We ran r2SCAN shifted to the HSE06 gap + SOC on Li2PbGeCl6 [R3] and found that its refractive index at long wavelengths is 1.97, its electronic permittivity is 3.89, its refractive index at 589 nm is 2.04, its birefringence at long wavelengths is 0.015, its birefringence at 589 nm is 0.019 and its Abbe number is 21.
We ran r2SCAN shifted to the HSE06 gap on CdPtF6 [P-31c] and found that its refractive index at long wavelengths is 1.68, its electronic permittivity is 2.83, its refractive index at 589 nm is 1.71, its birefringence at long wavelengths is 0.023, its birefringence at 589 nm is 0.025 and its Abbe number is 39.
We ran r2SCAN shifted to the HSE06 gap on monoclinic NaGaH3 [P21/c] and found that its refractive index at long wavelengths is 1.81, its electronic permittivity is 3.28, its refractive index at 589 nm is 1.87, its birefringence at long wavelengths is 0.078, its birefringence at 589 nm is 0.097 and its Abbe number is 18.
We ran r2SCAN shifted to the HSE06 gap on orthorhombic GaAm3O6 [Cmc21] and found that its refractive index at long wavelengths is 2.21, its electronic permittivity is 4.88, its refractive index at 589 nm is 2.38, its birefringence at long wavelengths is 0.036, its birefringence at 589 nm is 0.064 and its Abbe number is 5.7.
When cubic Cs2PaUS6 [Fm-3m] is calculated with r2SCAN+rVV10 shifted to the HSE06 gap, the refractive index at long wavelengths is 2.74, the electronic permittivity is 7.50, the refractive index at 589 nm is 3.20, the onset of direct absorption at 1 per μm is 1.63 eV, the calculated onset above band gap is 0.03 eV and the onset of direct absorption at 10 per μm is 1.75 eV.
We ran r2SCAN+U shifted to the HSE06 gap on rhombohedral Sr3PbNiO6 [R-3c] and found that its refractive index at long wavelengths is 2.08, its electronic permittivity is 4.31, its refractive index at 589 nm is 2.17, its birefringence at long wavelengths is 0.157, its birefringence at 589 nm is 0.178 and its onset of direct absorption at 1 per μm is 2.87 eV.
We ran r2SCAN shifted to the HSE06 gap on trigonal NaDy(SO4)2·H2O [P3121] and found that its refractive index at long wavelengths is 1.61, its electronic permittivity is 2.59, its refractive index at 589 nm is 1.62, its birefringence at long wavelengths is 0.037, its birefringence at 589 nm is 0.039 and its Abbe number is 78.
We ran r2SCAN+rVV10 shifted to the HSE06 gap on hexagonal Ba2EuI6 [P-62m] and found that its refractive index at long wavelengths is 1.98, its electronic permittivity is 3.91, its refractive index at 589 nm is 2.02, its birefringence at long wavelengths is 0.021, its birefringence at 589 nm is 0.022 and its Abbe number is 30.
We ran r2SCAN+rVV10 shifted to the HSE06 gap on Na2BiNpSe4 [P2/m] and found that its refractive index at long wavelengths is 2.70, its electronic permittivity is 7.27, its refractive index at 589 nm is 3.07, its birefringence at long wavelengths is 0.281, its birefringence at 589 nm is 0.683 and its onset of direct absorption at 1 per μm is 2.15 eV.
We ran r2SCAN+U shifted to the HSE06 gap on BiFe2SnO6 [P1] and found that its refractive index at long wavelengths is 2.28, its electronic permittivity is 5.22, its refractive index at 589 nm is 2.41, its birefringence at long wavelengths is 0.062, its birefringence at 589 nm is 0.069 and its onset of direct absorption at 1 per μm is 3.06 eV.
When Na2SrCeTe4 [P2/m] is calculated with r2SCAN+rVV10 shifted to the HSE06 gap, the refractive index at long wavelengths is 2.68, the electronic permittivity is 7.19, the refractive index at 589 nm is 3.07, the birefringence at long wavelengths is 0.233, the birefringence at 589 nm is 0.407 and the onset of direct absorption at 1 per μm is 1.52 eV.
We ran r2SCAN+U+rVV10 shifted to the HSE06 gap on CsCrGe2Br8 [P-3] and found that its refractive index at long wavelengths is 2.13, its electronic permittivity is 4.55, its refractive index at 589 nm is 2.26, its birefringence at long wavelengths is 0.063, its birefringence at 589 nm is 0.098 and its onset of direct absorption at 1 per μm is 2.55 eV.
We ran r2SCAN shifted to the HSE06 gap on monoclinic Tl2PdCr2S6 [C2/m] and found that its refractive index at long wavelengths is 3.53, its electronic permittivity is 12.5, its refractive index at 589 nm is 3.31, its birefringence at long wavelengths is 0.338, its birefringence at 589 nm is 1.079 and its onset of direct absorption at 1 per μm is 1.07 eV.
We ran r2SCAN+rVV10 shifted to the HSE06 gap on triclinic SeF [P1] and found that its refractive index at long wavelengths is 2.18, its electronic permittivity is 4.77, its refractive index at 589 nm is 2.39, its birefringence at long wavelengths is 0.481, its birefringence at 589 nm is 0.648 and its onset of direct absorption at 1 per μm is 2.52 eV.
When monoclinic CmI2Cl [C2/m] is calculated with r2SCAN+rVV10 shifted to the HSE06 gap, the refractive index at long wavelengths is 1.93, the electronic permittivity is 3.72, the refractive index at 589 nm is 1.98, the birefringence at long wavelengths is 0.094, the birefringence at 589 nm is 0.110 and the Abbe number is 23.
We ran r2SCAN shifted to the HSE06 gap on monoclinic Na2LiCeF8 [P2/m] and found that its refractive index at long wavelengths is 1.54, its electronic permittivity is 2.38, its refractive index at 589 nm is 1.57, its birefringence at long wavelengths is 0.159, its birefringence at 589 nm is 0.184 and its Abbe number is 26.
When KCe(NH2)4 [C2/c] is calculated with r2SCAN shifted to the HSE06 gap, the refractive index at long wavelengths is 1.61, the electronic permittivity is 2.60, the refractive index at 589 nm is 1.63, the birefringence at long wavelengths is 0.026, the birefringence at 589 nm is 0.032 and the onset of direct absorption at 1 per μm is 3.32 eV.
When rhombohedral K3Nd3US8 [R-3m] is calculated with r2SCAN+rVV10 shifted to the HSE06 gap, the refractive index at long wavelengths is 2.06, the electronic permittivity is 4.26, the refractive index at 589 nm is 2.14, the birefringence at long wavelengths is 0.163, the birefringence at 589 nm is 0.201 and the onset of direct absorption at 1 per μm is 2.81 eV.
We ran r2SCAN+U shifted to the HSE06 gap on Ruddlesden–Popper Sr2FeO3F and found that its refractive index at long wavelengths is 1.89, its electronic permittivity is 3.58, its refractive index at 589 nm is 1.94, its birefringence at long wavelengths is 0.068, its birefringence at 589 nm is 0.089 and its Abbe number is 23.
When triclinic C12H16N2OS [P-1] is calculated with r2SCAN+rVV10 shifted to the HSE06 gap, the refractive index at long wavelengths is 1.74, the electronic permittivity is 3.04, the refractive index at 589 nm is 1.78, the birefringence at long wavelengths is 0.113, the birefringence at 589 nm is 0.124 and the Abbe number is 25.
When cubic FrTlF3 [Fm-3m] is calculated with r2SCAN shifted to the HSE06 gap, the refractive index at long wavelengths is 1.72, the electronic permittivity is 2.95, the refractive index at 589 nm is 1.77, the Abbe number is 19, the onset of direct absorption at 1 per μm is 4.03 eV and the calculated onset above band gap is 0.57 eV.
When arsenopyrite-type RhP2 [P21/c] is calculated with r2SCAN shifted to the HSE06 gap, the refractive index at long wavelengths is 4.22, the electronic permittivity is 17.8, the refractive index at 589 nm is 4.90, the birefringence at long wavelengths is 0.106, the birefringence at 589 nm is 0.466 and the onset of direct absorption at 1 per μm is 1.40 eV.
When monoclinic MgCo4O8 [C2/m] is calculated with r2SCAN+U shifted to the HSE06 gap, the refractive index at long wavelengths is 2.49, the electronic permittivity is 6.20, the refractive index at 589 nm is 2.74, the birefringence at long wavelengths is 0.450, the birefringence at 589 nm is 0.608 and the onset of direct absorption at 1 per μm is 2.48 eV.
When monoclinic PdPtF6 [P21/c] is calculated with r2SCAN shifted to the HSE06 gap, the refractive index at long wavelengths is 1.88, the electronic permittivity is 3.53, the refractive index at 589 nm is 1.95, the birefringence at long wavelengths is 0.035, the birefringence at 589 nm is 0.043 and the Abbe number is 15.
When BaAl4O7 [C2/c] is calculated with r2SCAN shifted to the HSE06 gap, the refractive index at long wavelengths is 1.62, the electronic permittivity is 2.62, the refractive index at 589 nm is 1.63, the birefringence at long wavelengths is 0.021, the birefringence at 589 nm is 0.022 and the Abbe number is 63.
We ran r2SCAN+U shifted to the HSE06 gap on triclinic La5FeRe3O16 [P-1] and found that its refractive index at long wavelengths is 2.43, its electronic permittivity is 5.92, its refractive index at 589 nm is 2.69, its birefringence at long wavelengths is 0.217, its birefringence at 589 nm is 0.805 and its onset of direct absorption at 1 per μm is 1.60 eV.
We ran r2SCAN shifted to the HSE06 gap on Cu3Mg(OH)6Cl2 [R-3m] and found that its refractive index at long wavelengths is 1.77, its electronic permittivity is 3.13, its refractive index at 589 nm is 1.81, its birefringence at long wavelengths is 0.095, its birefringence at 589 nm is 0.118 and its Abbe number is 26.
We ran r2SCAN+U shifted to the HSE06 gap on cubic K2USbO6 [Fm-3m] and found that its refractive index at long wavelengths is 1.93, its electronic permittivity is 3.73, its refractive index at 589 nm is 1.97, its Abbe number is 34, its onset of direct absorption at 1 per μm is 4.92 eV and its calculated onset above band gap is 1.35 eV.
When orthorhombic MnInF5 [Immm] is calculated with r2SCAN+U shifted to the HSE06 gap, the refractive index at long wavelengths is 1.45, the electronic permittivity is 2.12, the refractive index at 589 nm is 1.47, the birefringence at long wavelengths is 0.010, the birefringence at 589 nm is 0.011 and the Abbe number is 60.
When monoclinic CaSn3(P2O7)2 [P21/c] is calculated with r2SCAN shifted to the HSE06 gap, the refractive index at long wavelengths is 1.94, the electronic permittivity is 3.78, the refractive index at 589 nm is 2.07, the birefringence at long wavelengths is 0.238, the birefringence at 589 nm is 0.398 and the Abbe number is 7.3.
We ran r2SCAN shifted to the HSE06 gap on tetragonal CuMg30ZnO32 [P4/mmm] and found that its refractive index at long wavelengths is 1.66, its electronic permittivity is 2.76, its refractive index at 589 nm is 1.68, its birefringence at long wavelengths is 0.025, its birefringence at 589 nm is 0.030 and its Abbe number is 67.
We ran r2SCAN shifted to the HSE06 gap on cubic Bi2Pd2O7 [Fd-3m] and found that its refractive index at long wavelengths is 2.98, its electronic permittivity is 8.89, its refractive index at 589 nm is 3.47, its onset of direct absorption at 1 per μm is 1.84 eV, its calculated onset above band gap is 0.21 eV and its onset of direct absorption at 10 per μm is 2.32 eV.